First-principles data

Compound	Space group	Case	Theory	Remark	Result	lab value
monoclinic TaLaO<sub>4</sub>	P2/c	+4.5% shear strain between [001] and [010]	PET-OMat-S (machine-learned potential)	-	energy relative to the unstrained structure 5.631 meV/atom; tangential stress 2.861 GPa	-
tetragonal K2SnBr6	P4/mnc	+2.4% biaxial strain in the (001) plane	PBE0@PBE	-	calculated bandgap 3.29 eV	-
tetragonal LaTeCl	P4/nmm	-	GW (G0W0 from PBE)	-	calculated direct gap E<sub>g</sub>,dir 1.319 eV	-
monoclinic Ca<sub>2</sub>Si<sub>2</sub>AsP<sub>2</sub>Cl<sub>3</sub>	Cm	-	GGA-PBEsol	doubtful: the result may have an error that comes from the set-up or the analysis	mean radius of the first coordination shell around the chlorine site 2.704 angstrom	-
HgGeSb2	R3m	-0.8% uniaxial strain along [0001]	GGA-PBEsol	-	cell parameter a 4.507 angstrom; unit cell dimension c 21.52 angstrom; density 6.801 g/cc; average nearest-neighbour interatomic distance 2.684 angstrom; minimum first-shell distance around Sb 2.625 angstrom; maximum first-shell bond length around antimony 2.816 angstrom	-
CdZnHg2Te4	P-42m	+2% uniaxial strain along [001]	Stillinger-Weber (force field)	-	V/N 32.5 Å^3/atom	-
RuNiSi2	P21	-1% uniaxial strain along [001]	GGA-PBEsol	-	energy relative to the unstrained structure 1.044 meV/atom; uniaxial tensile stress (negative in compression) -2.689 GPa	-
monoclinic Bi<sub>4</sub>NO<sub>4</sub>Cl	C2/m	-	GGA-PBEsol	-	average distance from the Cl site to its 8 nearest neighbors 3.137 angstrom	-
4H-Ge	P63/mmc	+1% biaxial strain in the (0001) plane	r²SCAN	-	lowest ω<sub>opt</sub>(Γ) (< 0 if imaginary) 52.26 1/cm	-
rhombohedral AlYO<sub>3</sub>	R-3c	-	HSE	-	calculated bandgap 6.82 eV	-
hexagonal HgCaOS	P6<sub>3</sub>mc	-1.6% biaxial strain in the (0001) plane	GGA-PBEsol	-	lowest ω<sub>opt</sub>(Γ) (< 0 if imaginary) 17.26 1/cm	-
thortveitite-type Mg2As2O7	C2/m	-2% uniaxial strain along [100]	WC	-	calculated bandgap 2.89 eV	-
cubic MgTe	F-43m	-	r²SCAN	-	calculated direct gap E<sub>g</sub>,dir 3.117 eV	band gap 3.4 eV (zincblende, direct, low temperature)
cubic NbKO<sub>3</sub>	-	-	r²SCAN	doubtful	direction-averaged hole mass m<sub>h</sub> (harmonic mean) 1.503 m_0	-
tetragonal Ti<sub>2</sub>CaSrO<sub>6</sub>	P4mm	+3.6% biaxial strain in the (001) plane	MACE-MPA-0 (machine-learned potential)	-	V/N 12.6 Å^3/atom	-
rhombohedral ScIn<sub>3</sub>O<sub>6</sub>	R-3	R-3 order with 12% unlike pairs	GGA-PBE	-	V/N 12.9 Å^3/atom	-
monoclinic SnZnO<sub>2</sub>	Pm	-	GGA-PBE	-	density 5.562 g/cc; average nearest-neighbour interatomic distance 2.082 angstrom; cell parameter a 4.941 angstrom; unit-cell parameter b 3.504 angstrom; unit cell dimension c 11.18 angstrom; conventional unit cell angle β 91.24 degrees	-
orthorhombic BN	Fmm2	-3.6% biaxial strain in the (010) plane, other dimensions held	rev-vdW-DF2	-	energy relative to the unstrained structure 86.31 meV/atom; average in-plane stress (tensile positive) -46.32 GPa	-
cubic Cu<sub>2</sub>Au	Fd-3m	on the lattice of MgCu2	GGA-PBE	-	density of states within about 0.2 eV of the Fermi energy 0.340 states/eV per atom	-
2H-GaSb	-	-1% biaxial strain in the (10-10) plane	GGA-PBEsol	-	unit cell dimension c 7.026 angstrom; density 5.651 g/cc; average nearest-neighbour interatomic distance 2.630 angstrom; minimum first-shell distance around Sb 2.630 angstrom; maximum first-shell bond length around antimony 2.638 angstrom; ε<sub>⊥</sub> (normal to the (10-10) plane) 0.676 %	unstrained GaSb (F-43m): density 5.619 g/cm³ (single crystal, 293 K)
Co2IrSi6	P-3m1	-	PET-OMat-S (machine-learned potential)	-	lowest ω<sub>opt</sub>(Γ) (< 0 if imaginary) 83.72 1/cm	-
cubic SnHfSr<sub>2</sub>O<sub>6</sub>	Fm-3m	-	TPSS	-	calculated bandgap 3.88 eV	-
Ba3WO6	R-3	+0.8% biaxial strain in the (0001) plane	r²SCAN	-	average electron effective mass 1.04 m_0	-
monoclinic SnSiO<sub>4</sub>	P2	-	r²SCAN	-	direction-averaged hole mass m<sub>h</sub> (harmonic mean) 5.491 m_0	-